First-principles data

Compound	Space group	System	expt.	Theory	Remark	Result
Zn2HgCd2S5	#8	neutral Zn vacancy (site 2 of 2), 30-atom supercell, referenced to the pure elements	-	HSE06	doubtful: it includes the strain energy of another functional's geometry	formation energy E_f 5.32 eV
VZr2Se6	-	freestanding sheet	-	r2SCAN+D3(BJ)-ATM	-	density of states within about 0.4 eV of the Fermi energy 0.325 states/eV per atom; spin polarization near EF 78.07 %; largest local magnetic moment (spin contribution) 1.318 Bohr magnetons
Sb6Se4Te5	#12	Br-for-Se substitution (3-fold site), 1 out of 12	-	LDA	doubtful: it includes the strain energy of another functional's geometry	substitutional energy -0.38 eV
AlHg2KS4	#23	neutral interstitial K, 32-atom supercell, referenced to the pure elements	-	PBEsol	-	formation energy E_f -0.42 eV
RuPdCaGe2	#119	neutral interstitial Ge, 25-atom supercell, referenced to the pure elements	-	r2SCAN+SOC	doubtful: it includes the strain energy of another functional's geometry	formation energy E_f 3.65 eV
MoHfN	#129	C-for-N substitution, 1 out of 8	-	PBEsol	-	substitutional energy 1.90 eV
ScAl2	Cmmm	neutral H interstitial, 72-atom cell	-	MVS	-	density of states within about 0.4 eV of the Fermi energy 0.338 states/eV per atom
ordered AlP0.5As0.5	#29	(100) surface, slab thickness = 6.8 Å	-	HSE06	-	calculated Eg 2.42 eV
ordered Si3.5Ge2.5C	#5	Ga-for-Si substitution (site 4 of 4), 1 out of 21	-	r2SCAN+SOC	-	calculated largest energy gap near the Fermi level 0.570 eV; calculated energy separation between the highest filled and lowest empty states 0.000 eV
NiPdPt2Fe6	#99	-	-	PBEsol	-	atomic volume 12.5 Å³/atom
ZnRh6Ir	#123	neutral Rh vacancy (next to 8 Rh and 4 Zn), 32-site supercell	-	r2SCAN	-	density of states within about 0.4 eV of the Fermi energy 1.046 states/eV per atom
ZrNbO4F	P2221	La substituting for Zr, 1 in 4	-	PBEsol	-	substitutional energy 2.14 eV
PtNi2B	Cmcm	neutral O interstitial, 24-atom cell	-	r2SCAN	-	max. displacement of host atoms 0.534 Å
B4PAsSb2	#160	(11-20) surface, slab thickness = 7.0 Å	-	r2SCAN	-	electron affinity 4.64 eV
AgFr2F6	#225	Hg-for-Ag substitution, 1 out of 4	-	r2SCAN+rVV10	doubtful: a missing or small moment may come from starting with too little spin, or none	density of states within about 0.4 eV of the Fermi energy 0.599 states/eV per atom
TiBaO3	#38	Er-for-Ti substitution, 1 out of 8	undoped TiBaO3 (tetragonal perovskite): band gap = 3.2 eV (approximate value)	DD-RSH-CAM	doubtful	calculated largest energy gap near the Fermi level 4.865 eV
CsLiPbSe2	C2/m	(100) surface, 7.6 Å film	-	HSE06	-	calculated minimum direct energy gap 2.365 eV
Ga3CuGd	#107	-	-	HSE06	-	net magnetization 1.43 μ_B/atom
Pt8Sb	#139	neutral Pt vacancy (next to 10 Pt and 2 Sb), Sb-rich environment, 27 atoms per supercell	-	r2SCAN+rVV10+SOC	doubtful: it includes the strain energy of another functional's geometry	formation energy E_f 0.36 eV
Ba2Au5Sb3	P-4m2	-	-	r2SCAN	-	formation energy -0.51 eV per atom
AlRh2Mg2	#127	(100) surface, slab thickness = 9.4 Å	-	LDA	doubtful: it includes the strain energy of another functional's geometry	specific surface energy 2.06 J/m²
In8RhLa2	#65	Pb-for-In substitution (site 1 of 3), 1 out of 24	-	r2SCAN+SOC	-	density of states within about 0.4 eV of the Fermi energy 0.383 states/eV per atom
Pt3Co8	#12	(100) surface, slab thickness = 11.7 Å	-	r2SCAN	-	net magnetization 1.54 μ_B/atom
MoPd2	Cmcm	(100) surface, 16.4 Å film	-	r2SCAN	-	specific surface energy 2.34 J/m²